CdSe (P6₃mc, #186), Ag substituting for Cd at the I2 intrinsic stacking fault on (0001), charge -1 by r2SCAN (VASP) (remark: not checked against measurements; uncertain by about 0.01 eV from the potential step across the fault) -> dopant segregation energy at the site closest to the fault plane, taken from the side of the polar fault with the lower dopant energy, negative values meaning segregation is favored 0.011 eV, minimum segregation energy over sites near the planar fault, for the side of the polar fault on which the defect has the lower energy, negative if bound to the fault -0.004 eV
C (Fd3̄m, #227), C-site N at the (111) ISF, charge +1 by PBEsol on rescaled r2SCAN geometries (VASP) (remark: not checked against measurements) -> segregation energy at the site closest to the fault plane (negative = bound) 0.023 eV, ΔE_seg (most favorable site near the fault, negative = segregation favored) 0.009 eV
one Cu-for-Al substitution 2.9 Å deep in NiAl(100) with Al termination by r2SCAN+rVV10 on rescaled rev-vdW-DF2 geometries (remark: the same calculation in rev-vdW-DF2 missed its lab check on pure metals) -> E_seg (vs. equivalent site 5.7 Å deep, negative when this site is preferred) -0.20 eV
Pt (Fm-3m), Ru on Pt's site at the coherent twin boundary on (111) by RPBE on r2SCAN geometries (remark: not checked against measurements; this method finds another magnetic state) -> segregation energy at the site closest to the fault plane (negative = bound) -0.007 eV, ΔE_seg (most favorable site near the fault, negative = segregation favored) -0.022 eV
Hf (P63/mmc), Au on Hf's site at the I2 stacking fault on (0001) by PBEsol on r2SCAN geometries (remark: not checked against measurements) -> segregation energy at the site closest to the fault plane (negative = bound) -0.269 eV
Au (Fm3̄m, #225), N in an interstitial site at the coherent twin boundary with (111) twin plane by RPBE on rescaled r2SCAN geometries (VASP) (remark: not checked against measurements) -> segregation energy at the lowest-energy site in the fault (negative = bound) -0.059 eV
single tin atom substituted into the titanium lattice 2.2 Å beneath the (0001) face by r2SCAN+rVV10 on rescaled rev-vdW-DF2 geometries (remark: the same calculation in rev-vdW-DF2 missed its lab check on pure metals; magnetic, but relaxed without spin; reference state: magnetic, but relaxed without spin) -> E_seg (vs. equivalent site 4.5 Å deep, negative when this site is preferred) 0.35 eV
Rh incorporated at one Si lattice site in the surface plane of CoSi(100) with mixed Co–Si termination by BEEF-vdW on rescaled rev-vdW-DF2 geometries (remark: the same calculation in rev-vdW-DF2 missed its lab check on pure metals) -> E_seg (vs. equivalent site 4.4 Å deep, negative when this site is preferred) -0.65 eV
Ge (Fd3̄m, #227), interstitial Co atom at an intrinsic stacking fault (ISF) on (111), charge +1 by r²SCAN (remark: not checked against measurements) -> segregation energy at the lowest-energy site in the fault (negative = bound) -0.054 eV
ZnS (F4̄3m, #216), vacancy on the S sublattice at the (111) intrinsic SF, charge 0 by PBEsol on r2SCAN geometries (remark: not checked against measurements) -> segregation energy at the site closest to the fault plane (negative = bound) -0.001 eV, ΔE_seg (most favorable site near the fault, negative = segregation favored) -0.009 eV
substitutional Ir at a top-layer Si site of the Si/Ti-terminated Ti₅Si₃(0001) surface by RPBE on rescaled rev-vdW-DF2 geometries (remark: the same calculation in rev-vdW-DF2 missed its lab check on pure metals; reference state: run without spin, though it may be magnetic) -> E_seg (vs. equivalent site 5.1 Å deep, negative when this site is preferred) -0.22 eV
RhAl (Pm3̄m, #221), Co substituting for Rh at the (110) antiphase boundary, with a shift of 1/2[1-11], after sliding sideways from the ideal structure by RPBE on r2SCAN geometries (remark: not checked against measurements; this method finds another magnetic state) -> segregation energy at the site closest to the fault plane (negative = bound) 0.087 eV, ΔE_seg (most favorable site near the fault, negative = segregation favored) 0.023 eV